According to DFT-r2SCAN, Au8CuIn2 in C2/m has a mean Bader basin volume (Cu) of 11.5 Å³, a mean Bader basin volume (Au) of 19.2 Å³ and a mean Bader basin volume (In) of 15.2 Å³.